formula	space group	case	method	remark	result
FeSe	P4/nmm	nanosheet, number of layers: 1	revPBE	doubtful: it includes the strain energy of another functional's geometry	formation energy -0.04 eV per atom
ordered ZnS$_{0.75}$Se$_{0.25}$	P3m1	point defect Vac$_{\mathrm{S}}^{×}$ (site 2 of 3), 32-atom simulation cell, with respect to the elemental phases	PBEsol+D3	doubtful: it includes the strain energy of another functional's geometry	formation energy 4.34 eV
InAlSc$_{4}$YN$_{7}$	Cm	-	PBEsol	-	volume 11.5 Å³ per atom
BiLiCl$_{4}$	C2/m	nanosheet, number of layers: 1	HSE06@PBE	-	calculated band gap 3.84 eV
ordered MgGe$_{0.5}$Si$_{0.5}$O$_{3}$	R3	point defect Mg$_{\mathrm{Ge}}^{×}$, 40 atoms/cell	PBE	-	net spin moment of the cell 2 μB; largest spin moment on one atom 0.155 μB
Cs2FI	P4/mbm	(100) surface, 13.1 Å film	vdW-DF-C09	doubtful	calculated band gap 3.26 eV
HfSeS	P3m1	point defect Al$_{\mathrm{Hf}}$ (site 1 of 2), 1-in-8 replacement	HSEsol	-	calculated gap between filled and empty levels 0.000 eV
Al$_{2}$AsBi(11$\bar{2}$0) surface	P3m1	t$_{film}$ = 8.5 Å	PBE	doubtful: it includes the strain energy of another functional's geometry	surface energy 0.32 J/m²
TiTa2NbC4	R3m	neutral Ta vacancy (site 2 of 2), 32-atom cell, from the pure elements	PBEsol	-	formation energy 4.77 eV
Cu$_{3}$Ba$_{2}$LuO$_{6}$	P4/mmm	-	PBEsol	doubtful	density of states within about 0.4 eV of the Fermi level 0.354 states/eV per atom
ordered InAs$_{0.5}$Sb$_{0.5}$(11$\bar{2}$0) surface	R3m	t$_{film}$ = 8.9 Å	PBEsol	-	ionization potential 4.74 eV
β-ZrNCl	-	nanosheet, layer count 2	PBE+D3(BJ)	-	hole mass (harmonic mean over directions) 1.424 m_e